Relaxed structures from a DFT study of one Pb atom on free-standing monolayer GaS with one S vacancy in the upper face

They can include metastable forms and reference structures, such as a clean host or a free molecule. Learned potentials proposed many of the starting structures, and made any amorphous part.

A slab (Ga32PbS31), relaxed in r2SCAN+rVV10:
64
Lattice="14.3082 0 0 -7.1541 12.3913 0 0 0 19" pbc="T T F"
Pb 12.397 1.091 5.881
S -6.935 12.25 6.89
S 1.769 3.088 7.307
S 8.907 3.105 7.326
S -0.001 6.189 7.315
S 10.729 6.187 7.338
S 1.782 9.277 7.315
S 5.352 9.294 7.307
S 8.957 9.262 7.33
S -3.555 12.374 7.33
S -0.006 12.377 7.338
S 5.349 3.086 7.356
S 3.575 6.183 7.4
S 7.144 6.195 7.356
S -1.763 9.265 7.354
S 10.785 0.038 7.76
S 12.502 3.01 7.762
Ga 1.701 0.974 8.327
Ga 7.149 10.41 8.327
Ga 5.351 1.009 8.425
Ga 3.55 4.091 8.433
Ga 7.115 4.139 8.434
Ga -1.781 7.2 8.429
Ga 1.763 7.229 8.428
Ga 8.944 7.232 8.425
Ga 5.374 7.251 8.433
Ga -3.566 10.306 8.403
Ga 0.016 10.313 8.429
Ga 8.837 1.086 8.472
Ga 0.081 4.175 8.456
Ga 10.621 4.174 8.473
Ga 3.567 10.213 8.457
Ga 12.708 0.908 9.698
Ga 1.479 0.683 10.804
Ga -3.547 10.295 10.838
Ga 7.29 10.748 10.803
Ga 5.319 1.006 10.862
Ga 8.867 1.078 10.9
Ga 3.503 4.037 10.874
Ga 0.025 4.11 10.881
Ga 7.104 4.146 10.885
Ga 10.642 4.153 10.901
Ga -1.774 7.187 10.877
Ga 1.772 7.224 10.876
Ga 5.398 7.319 10.874
Ga 8.931 7.261 10.862
Ga 0.031 10.314 10.877
Ga 3.595 10.294 10.881
S 10.808 0.067 11.652
S 12.489 2.977 11.653
S 1.696 2.872 11.869
S 5.324 3.076 11.941
S 3.581 6.18 11.885
S 7.141 6.222 11.942
S -1.761 9.264 11.923
S -5.389 9.35 11.861
S 5.503 9.466 11.869
S -3.65 12.363 11.861
S 8.879 3.121 12.004
S 0.011 6.164 11.976
S 10.718 6.216 11.965
S 1.81 9.279 11.976
S -0.036 12.373 11.965
Ga 12.866 0.82 13.119

A slab (Ga32PbS31), relaxed in r2SCAN+rVV10:
64
Lattice="14.3082 0 0 -7.1541 12.3913 0 0 0 19" pbc="T T F"
S -7.092 12.354 6.132
S 8.924 3.107 6.339
S -1.797 3.158 6.341
S -3.581 6.222 6.346
S 0.017 6.214 6.338
S -5.324 9.265 6.314
S 1.779 9.266 6.339
S -3.535 12.367 6.314
S -0.027 12.379 6.346
S 3.519 12.366 6.34
S 1.785 3.096 6.357
S 5.36 3.096 6.375
S 3.585 6.189 6.399
S 7.152 6.199 6.374
S -1.763 9.277 6.351
S 5.363 9.295 6.356
Ga 1.766 0.961 7.292
Ga 7.203 10.377 7.293
Ga 5.358 1.022 7.431
Ga 8.917 1.023 7.387
Ga 3.564 4.112 7.447
Ga 7.153 4.129 7.436
Ga -0.016 4.159 7.401
Ga 10.725 4.155 7.387
Ga -1.775 7.218 7.428
Ga 1.785 7.228 7.445
Ga 5.374 7.246 7.446
Ga 8.947 7.236 7.43
Ga -3.552 10.309 7.403
Ga 0.014 10.317 7.428
Ga 3.543 10.324 7.4
Pb 12.593 0.988 7.941
Ga 1.625 0.821 9.761
Ga 8.933 1.045 9.825
Ga 0.016 4.125 9.845
Ga 10.714 4.13 9.825
Ga -3.546 10.306 9.844
Ga 3.589 10.313 9.844
Ga 7.254 10.575 9.759
Ga 5.336 1.021 9.869
Ga 3.557 4.083 9.885
Ga 7.135 4.14 9.881
Ga -1.769 7.206 9.872
Ga 1.791 7.225 9.883
Ga 5.396 7.268 9.885
Ga 8.936 7.257 9.869
Ga 0.027 10.318 9.872
S 10.81 0.038 10.756
S 12.526 3.007 10.754
S 1.724 2.938 10.873
S 8.947 3.094 10.941
S -3.579 6.197 10.939
S 3.588 6.188 10.942
S -1.768 9.28 10.937
S -5.384 9.361 10.899
S 5.471 9.428 10.871
S -3.646 12.37 10.9
S -0.004 12.39 10.939
S 5.356 3.082 10.962
S 0.018 6.174 10.961
S 7.162 6.21 10.962
S 1.815 9.287 10.961
Ga 13.448 0.494 11.58
Ga 11.376 1.691 12.868

A slab (Ga32PbS31), relaxed in r2SCAN+rVV10:
64
Lattice="14.3082 0 0 -7.1541 12.3913 0 0 0 19" pbc="T T F"
S 3.269 12.271 6.82
S -1.836 3.307 6.877
S 1.701 3.234 6.983
S 7.109 12.277 7.004
S 8.858 3.088 7.108
S 3.536 6.24 7.113
S 7.071 6.158 7.101
S 10.66 6.237 7.064
S -0.053 6.314 7.063
S 1.707 9.306 7.118
S 6.951 0.022 7.23
S 5.259 3.033 7.191
S 5.364 9.317 7.162
S 8.898 9.28 7.233
S -1.899 9.367 7.166
S 3.409 0.013 7.291
Ga 8.851 0.982 8.12
Ga 1.549 1.171 8.055
Ga -0.093 4.241 8.097
Ga 10.688 4.164 8.088
Ga 3.512 10.355 8.113
Ga 7.062 4.102 8.198
Ga 3.486 4.168 8.16
Ga 5.329 7.244 8.202
Ga 8.863 7.17 8.185
Ga -1.864 7.273 8.155
Ga 1.74 7.263 8.187
Ga -0.075 10.324 8.232
Pb 12.294 1.081 8.258
Ga 7.137 10.328 8.343
Ga 5.181 1.018 8.371
Ga -3.67 10.324 8.357
Ga 1.019 1.561 10.389
Ga 10.689 4.101 10.544
Ga 8.987 1.026 10.578
Ga 7.038 4.057 10.635
Ga 3.497 4.191 10.595
Ga -0.114 4.354 10.572
Ga 8.92 7.025 10.596
Ga -1.816 7.234 10.587
Ga 5.379 7.238 10.638
Ga 1.804 7.31 10.62
Ga 3.686 10.407 10.57
Ga 0.017 10.326 10.659
Ga 5.194 0.951 10.825
Ga -3.535 10.149 10.804
Ga 7.324 10.255 10.866
Ga 12.903 1.239 11.048
S 10.915 0.097 11.647
S 8.903 3.075 11.637
S 7.187 0.013 11.698
S 5.218 3.083 11.747
S 1.637 3.362 11.669
S 7.101 6.101 11.718
S 10.743 6.11 11.651
S 3.568 6.243 11.694
S -0.015 6.347 11.699
S 5.387 9.304 11.726
S 1.884 9.39 11.671
Ga -5.701 12.135 11.698
S -1.851 3.347 11.822
S 9.025 8.943 11.78
S -1.698 9.201 11.77
S -3.427 12.029 12.18

A slab (Ga32PbS31), relaxed in r2SCAN+rVV10:
64
Lattice="14.3082 0 0 -7.1541 12.3913 0 0 0 19" pbc="T T F"
S 3.239 12.279 6.343
S 7.116 12.32 6.394
S -1.859 3.325 6.508
S 6.986 0.017 6.725
S 5.274 3.098 6.745
S 8.858 3.139 6.698
S -0.044 6.223 6.715
S 3.515 6.171 6.746
S 7.088 6.22 6.711
S 10.656 6.266 6.708
S -5.363 9.31 6.677
S -1.847 9.32 6.713
S 1.699 9.259 6.677
S 5.301 9.283 6.66
S 3.459 0.034 6.828
S 1.682 3.094 6.752
Ga 3.478 10.364 7.642
Ga 7.122 10.359 7.646
Ga 8.848 1.011 7.66
Ga 10.676 4.191 7.722
Ga 1.549 0.988 7.758
Pb 12.315 1.027 7.761
Ga 3.478 4.105 7.825
Ga -0.104 4.166 7.791
Ga 7.064 4.155 7.784
Ga 1.733 7.233 7.796
Ga 5.296 7.246 7.784
Ga -1.831 7.256 7.779
Ga 8.868 7.277 7.772
Ga -3.615 10.337 7.838
Ga -0.056 10.332 7.778
Ga 5.255 1.058 7.869
Ga 0.841 0.725 10.098
Ga 8.97 1.076 10.118
Ga 3.643 10.425 10.1
Ga 7.351 10.554 10.112
Ga 7.055 4.168 10.222
Ga 10.658 4.195 10.177
Ga -1.777 7.231 10.213
Ga 1.792 7.255 10.223
Ga 5.342 7.29 10.223
Ga 8.882 7.266 10.206
Ga 0.037 10.34 10.213
Ga 5.344 1.049 10.303
Ga 3.455 4.026 10.263
Ga -0.065 4.133 10.256
Ga -3.491 10.331 10.28
Ga 12.755 1.216 10.611
S 10.809 0.094 11.218
S 1.615 2.841 11.207
S 8.882 3.125 11.219
S 1.885 9.36 11.232
S 5.473 9.472 11.155
S 7.234 0.031 11.253
S 0.013 6.213 11.301
S 3.545 6.179 11.285
S 7.11 6.238 11.305
S 10.678 6.256 11.256
S -5.354 9.339 11.305
S -1.707 9.255 11.315
S 5.302 3.12 11.354
S -1.912 3.324 11.45
S -3.412 12.273 11.47
Ga -5.619 12.005 12.657

A slab (Ga32PbS31), relaxed in r2SCAN+rVV10:
64
Lattice="14.3082 0 0 -7.1541 12.3913 0 0 0 19" pbc="T T F"
Pb 12.451 1.246 6.308
S 7.272 12.014 6.959
S 5.18 9.084 7.178
S 3.249 12.228 7.254
S -5.266 9.134 7.388
S 7.111 6.14 7.536
S 1.646 9.153 7.493
S -0.164 12.37 7.548
S 8.906 3.126 7.553
S 3.443 6.038 7.62
S 10.748 6.069 7.577
S -1.846 9.209 7.623
S -3.669 12.375 7.616
S 1.617 2.986 7.701
S 5.25 3.053 7.652
S -0.113 5.992 7.738
Ga 7.04 10.035 8.247
Ga 3.534 10.22 8.368
Ga 1.465 0.776 8.526
Ga 8.842 1.009 8.513
Ga 5.269 7.186 8.517
S 12.389 2.731 8.619
Ga 7.075 4.106 8.644
Ga 8.941 7.172 8.584
Ga -3.653 10.296 8.632
Ga -0.054 10.291 8.608
Ga 5.252 0.984 8.719
Ga -1.858 7.157 8.734
Ga 1.69 7.152 8.669
Ga 3.446 4.011 8.761
Ga 10.541 4.166 8.852
Ga 0.048 4.042 9.016
Ga 0.308 0.245 10.594
Ga 7.155 10.29 10.672
Ga 12.604 1.436 10.769
Ga 3.638 10.402 10.799
Ga 8.92 1.109 10.945
Ga 5.351 7.335 10.951
Ga 8.94 7.276 11.03
Ga 0.005 10.372 11.035
Ga 7.13 4.17 11.081
Ga 1.775 7.31 11.097
Ga -3.632 10.402 11.089
Ga 5.386 1.068 11.154
Ga 3.551 4.174 11.217
Ga -1.831 7.266 11.172
Ga 10.628 4.279 11.276
Ga 0.073 4.227 11.448
S 10.872 0.162 11.712
S 5.395 9.428 11.936
Ga 1.841 1.196 12.033
S 1.879 9.433 12.033
S 8.838 9.353 12.015
S 7.233 0.036 12.116
S 3.612 6.314 12.115
S 7.112 6.274 12.061
S -1.799 9.37 12.133
S 5.378 3.144 12.208
S 8.866 3.096 12.196
S -1.856 3.218 12.276
S -3.648 6.334 12.3
S 0.003 6.372 12.307
S -3.396 12.37 12.404
S 1.897 3.4 12.692

A slab (Ga32PbS31), relaxed in r2SCAN+rVV10:
64
Lattice="14.3082 0 0 -7.1541 12.3913 0 0 0 19" pbc="T T F"
Pb 12.462 1.02 6.245
S -5.305 9.206 7.836
S 5.285 9.186 7.815
S 7.097 0.003 8.042
S 5.306 3.055 8.021
S 8.915 3.071 7.998
S 3.54 6.124 7.991
S 7.133 6.136 7.957
S 10.759 6.127 7.972
S 0.004 6.155 8.009
S -1.791 9.282 7.987
S 1.776 9.286 7.981
S 7.006 12.313 8.01
S 10.709 0.007 8.077
S 1.753 3.03 8.126
S 12.529 3.028 8.127
S -3.688 12.375 8.091
Ga 5.335 7.181 9.018
Ga 8.945 7.188 8.995
Ga 7.133 10.043 8.982
Ga 5.276 1.008 9.14
Ga 8.848 1.052 9.136
Ga 7.093 4.096 9.073
Ga 10.667 4.114 9.113
Ga -1.782 7.217 9.066
Ga 1.791 7.214 9.072
Ga 3.612 10.214 9.051
Ga -3.62 10.265 9.088
Ga -0.016 10.305 9.086
Ga 3.561 4.105 9.166
Ga 0.056 4.159 9.219
Ga 1.68 0.979 9.27
Ga 12.513 0.973 9.486
Ga 8.954 7.181 11.435
Ga 7.411 10.409 11.41
Ga 7.103 4.082 11.513
Ga -1.767 7.248 11.504
Ga 1.831 7.276 11.513
Ga 5.4 7.289 11.466
Ga -3.594 10.295 11.541
Ga 0.024 10.34 11.518
Ga 3.702 10.392 11.503
Ga 1.057 0.361 11.585
Ga 5.206 1.007 11.579
Ga 9 1.02 11.585
Ga 3.496 4.114 11.609
Ga 10.751 4.104 11.556
Ga 0.049 4.166 11.681
Ga 12.964 1.119 11.952
S -3.569 6.192 12.531
S 7.154 6.174 12.51
S 1.877 9.364 12.536
S 5.526 9.391 12.481
S -3.797 12.353 12.548
S 7.128 0.01 12.57
S 10.866 0.035 12.595
S 1.767 3.092 12.644
S 5.33 3.079 12.623
S 8.928 3.098 12.593
S 0.033 6.3 12.602
S 3.623 6.265 12.567
S 8.986 9.154 12.578
S -1.758 9.303 12.58
S -1.802 3.256 12.755

A slab (Ga32PbS31), relaxed in r2SCAN+rVV10:
64
Lattice="14.3082 0 0 -7.1541 12.3913 0 0 0 19" pbc="T T F"
S 1.815 3.217 6.347
S -6.995 12.373 6.339
S -3.431 12.351 6.289
S -1.758 3.103 6.492
S 5.399 3.114 6.485
S 0.006 6.213 6.511
S 7.165 6.204 6.527
S 10.743 6.165 6.545
S 3.602 6.257 6.478
S -5.338 9.257 6.476
S -1.762 9.281 6.502
S 7.233 0.007 6.555
S 10.769 0.004 6.573
S 8.969 3.072 6.558
S 1.821 9.325 6.584
S 5.344 9.333 6.561
Ga 2.003 1.116 7.343
Ga 12.668 1.001 7.44
Ga 5.381 1.024 7.525
Ga 3.593 4.173 7.51
Ga -3.557 10.361 7.503
Ga 7.203 10.355 7.493
Ga 0.039 4.131 7.562
Ga 7.174 4.13 7.591
Ga 10.762 4.097 7.615
Ga -1.778 7.229 7.594
Ga 1.8 7.231 7.59
Ga 5.376 7.247 7.595
Ga 8.959 7.219 7.6
Ga 0 10.33 7.615
Ga 8.992 1.03 7.686
Ga 3.587 10.366 7.707
Ga 1.834 1.242 9.751
Pb 13.558 0.563 9.905
Ga -3.658 10.384 9.948
Ga 5.268 1.03 9.964
Ga 0.013 4.117 10.019
Ga 7.164 4.122 10.027
Ga 3.6 4.19 9.953
Ga -1.822 7.229 10.027
Ga 1.75 7.206 10.023
Ga 5.338 7.208 10.033
Ga 8.923 7.226 10.039
Ga 6.987 10.236 9.974
Ga -0.073 10.324 10.047
Ga 8.914 1.002 10.137
Ga 10.759 4.04 10.052
Ga 3.499 10.35 10.165
S 3.419 0.054 11.002
S 5.345 3.101 11.038
S 1.858 3.163 11.042
S 7.017 0.009 11.088
S 12.577 2.952 11.065
S 8.937 3.099 11.144
S -0.041 6.18 11.096
S 3.558 6.206 11.103
S 7.138 6.191 11.105
S 10.72 6.158 11.094
S 1.686 9.235 11.121
S -1.902 9.314 11.07
S 8.856 9.362 11.052
S 5.307 9.243 11.165
S 3.264 12.249 11.433
Ga 12.41 0.694 12.711

A slab (Ga32PbS31), relaxed in r2SCAN+rVV10:
64
Lattice="14.3082 0 0 -7.1541 12.3913 0 0 0 19" pbc="T T F"
S 0.076 0.013 6.203
S 3.635 0.013 6.336
S 10.694 0.057 6.286
S -5.309 9.315 6.342
S 1.782 9.299 6.311
S 5.418 9.33 6.323
S 7.154 0.041 6.38
S 1.802 3.127 6.372
S 5.375 3.137 6.4
S 8.941 3.145 6.402
S -1.78 3.19 6.392
S 0.03 6.241 6.357
S 3.608 6.222 6.413
S 7.169 6.239 6.409
S -3.566 6.25 6.384
S -1.752 9.311 6.366
Ga 3.582 10.381 7.252
Ga 1.8 1.008 7.374
Ga 8.958 1.053 7.426
Ga 0.018 4.187 7.436
Ga -1.759 7.253 7.449
Ga 1.805 7.263 7.431
Ga -3.537 10.352 7.432
Ga 0.026 10.357 7.415
Ga 7.226 10.413 7.381
Ga 5.364 1.063 7.453
Ga 3.57 4.14 7.468
Ga 7.158 4.172 7.476
Ga 10.745 4.193 7.451
Ga 5.388 7.303 7.453
Ga 8.965 7.288 7.458
Pb 12.6 1.019 7.966
Ga 3.645 10.403 9.671
Ga 1.593 0.787 9.837
Ga 7.354 10.798 9.843
Ga 5.324 1.064 9.89
Ga 8.939 1.08 9.884
Ga 0.018 4.129 9.875
Ga 3.541 4.083 9.909
Ga 7.137 4.181 9.915
Ga 10.721 4.164 9.89
Ga -1.753 7.234 9.892
Ga 1.814 7.212 9.869
Ga 5.4 7.316 9.898
Ga 8.95 7.319 9.893
Ga -3.524 10.343 9.878
Ga 0.01 10.379 9.856
S -1.776 3.092 10.841
S 5.455 9.52 10.85
S 3.542 0.008 10.938
S 1.725 2.945 10.907
S 1.879 9.348 10.863
S -5.362 9.405 10.93
S 3.604 12.381 10.895
S 7.146 0.032 10.954
S 5.356 3.119 10.991
S 8.935 3.134 10.979
S 0.045 6.21 10.972
S 3.601 6.217 10.951
S -3.571 6.25 10.965
S 7.164 6.269 10.98
S -1.729 9.31 10.957
Ga 13.094 0.896 11.958
Ga 3.557 10.499 12.797
